Simulation summary

formula & space group & case & experiment & method & remark & result \\
\hline
AgGa$_3$ & P4/mmm & - & - & r²SCAN & - & V/N 17.4 Å^3/atom \\
Sn3GeSi6 & R3m & +3.38% shear strain between [0001] and [11-20] & - & r²SCAN+D3(BJ)-ATM & - & total energy per atom referenced to zero strain 3.785 meV per atom; stress in shear 1.471 GPa \\
Cr2FeIr9 & P-3m1 & - & - & GGA-PBEsol & - & spin polarisation of the electronic states near the Fermi level 18.09 %; isotropic shear modulus μ (Hill approximation) 226.7 GPa; Hill Young's modulus E$_H$ 555.4 GPa; maximum zone-centre phonon frequency ω$_{max}$ of the modelled cell 248.3 1/cm; largest local magnetic moment (spin contribution) 2.456 μ_B; mixing energy relative to FeIr$_3$ and CrIr$_3$ in the Pm-3m structure -2.130 meV per atom \\
V$_3$Fe$_5$ & R32 & - & - & GGA-PBEsol & doubtful; without LO-TO splitting & highest optical phonon frequency at Γ 302 1/cm \\
BaIrPdO$_6$ & P312 & (0001) biaxial strain, ε = -0.8% & - & GGA-PBEsol & without LO-TO splitting & highest optical phonon frequency at Γ 674 1/cm \\
LaZnSi & P-6m2 & - & - & r²SCAN & - & ρ(300 K) 68.5 μΩ·cm \\
ZrGeSb & P4/nmm & +1% uniaxial strain along [001] & - & HSE & without LO-TO splitting & highest optical phonon frequency at Γ 214 1/cm \\
BaSr$_2$Mg & P4mm & - & - & PET-OMAD-S (machine-learned potential) & - & formation energy from the elements -0.02 eV atom⁻¹ \\
Ra$_2$LaMoO$_6$ & Fm-3m & - & - & PET-MAD-S 1.6 (machine-learned potential) & without LO-TO splitting & highest optical phonon frequency at Γ 1179 1/cm \\
NiAuSn & I4/mmm & uniaxial strain ∥ [100]: -0.75% & - & LDA & - & V/N 16.6 Å^3/atom \\
Li$_2$Ni$_3$Si & R-3m & - & - & RPA@r²SCAN & - & formation energy from the elements -0.25 eV atom⁻¹ \\
Ba$_2$CuAuO$_4$ & P4/mmm & (100) biaxial strain, ε = -1% & - & HSE & without LO-TO splitting & highest optical phonon frequency at Γ 632 1/cm \\
K$_2$AuBr$_2$Cl$_2$ & Cmmm & (001) biaxial strain, ε = -1.5% & - & r²SCAN & - & d$_{max}$ from K to its first coordination shell 3.389 Å; strain along the (001) plane normal 0.886 % \\
CaZnAl$_2$ & R-3m & - & - & LDA & - & electronic density of states near the Fermi level (within about 0.2 eV) 0.406 states/eV per atom; average v$_F$ 6.682 10⁵ m/s \\
Heusler YPd$_2$Sn & - & pressurized to 7.5 GPa & - & SOGGA & without LO-TO splitting & highest optical phonon frequency at Γ 196 1/cm \\
NaSbTe$_2$ & C2/m & - & - & r²SCAN & - & maximum zone-centre phonon frequency ω$_{max}$ of the modelled cell 164.5 1/cm \\
Co2Ni4AlGe5 & I4/mmm & - & - & GGA-PBEsol & - & elastic stiffness coefficient c$_{13}$ 148.7 GPa; elastic stiffness coefficient c$_{33}$ 189.2 GPa; elastic stiffness coefficient c$_{44}$ 36.43 GPa; largest local magnetic moment (spin contribution) 0.445 μ_B; Poisson's ratio (Hill) 0.423; polycrystalline longitudinal elastic wave velocity v$_l$ 4.850 km s⁻¹ \\
RbTl$_2$NbSe$_4$ & I-42m & - & - & TM & - & formation energy from the elements -0.76 eV atom⁻¹ \\
Ti$_3$Cu$_4$ & I4/mmm & uniaxial strain ∥ [001]: +1% & unstrained Ti3Cu4 (Ti3Cu4 type, I4/mmm): a = 3.12 Å & r²SCAN & - & lattice parameter a 3.104 Å; cell length c 19.97 Å; crystallographic density D$_x$ 6.866 g cm⁻³; mean nearest-neighbour distance 2.573 Å; minimum first-shell distance around Cu 2.533 Å; d$_{max}$ from Cu to its first coordination shell 3.104 Å \\
HfCoZn & Cmcm & uniaxial strain ∥ [100]: -0.75% & - & HSE12s+SOC & - & V/N 15.4 Å^3/atom \\
AgGa$_4$AlTe$_8$ & P-42m & - & - & SevenNet-l3i5+D3(BJ) (machine-learned potential) & - & bulk modulus K 36 GPa \\
AuNCO & Cmcm & - & - & rVV10 & - & formation energy from the elements 0.30 eV atom⁻¹ \\
Be3Zn5S7Se & P3m1 & - & - & GGA-PBEsol & - & elastic stiffness coefficient c$_{13}$ 46.92 GPa; elastic stiffness coefficient c$_{33}$ 170.2 GPa; elastic stiffness coefficient c$_{44}$ 33.96 GPa; Poisson's ratio (Hill) 0.292; polycrystalline longitudinal elastic wave velocity v$_l$ 5.895 km s⁻¹; transverse wave speed c$_T$ in a polycrystalline solid 3.195 km s⁻¹ \\
TaNb3Ni2 & Fmm2 & - & - & r²SCAN & - & V/N 15.5 Å^3/atom \\
BaMgBiF & P4/nmm & - & - & optB88-vdW & - & hole effective mass (harmonic mean over directions) 0.318 m_e \\
Sr2CaGaN3 & P4/mmm & +1.8% shear strain between [110] and [001] & - & HSE & - & calculated electronic band gap 0.39 eV \\
ZnInAlSe$_3$Te & P1 & - & - & r²SCAN0 & - & calculated electronic band gap 3.04 eV \\
RbCaBr$_3$ & Pm-3m & - & - & SCAN & - & V/N 36.4 Å^3/atom \\
TiPd$_5$Zn & P4/mmm & - & - & LDA & - & V/N 14.8 Å^3/atom \\
perovskite KZnF3 & Pm-3m & at 20 GPa & - & HSE & - & calculated lowest direct bandgap 9.498 eV \\
Be4Zn4S5Se3 & P3m1 & - & - & GGA-PBEsol & - & elastic stiffness coefficient c$_{13}$ 43.75 GPa; elastic stiffness coefficient c$_{33}$ 166.7 GPa; elastic stiffness coefficient c$_{44}$ 36.05 GPa; Poisson's ratio (Hill) 0.278; polycrystalline longitudinal elastic wave velocity v$_l$ 5.771 km s⁻¹; transverse wave speed c$_T$ in a polycrystalline solid 3.199 km s⁻¹ \\
AgSc2AsSe2 & I-4m2 & +2% uniaxial strain along [100] & - & revTPSS & - & V/N 27.6 Å^3/atom \\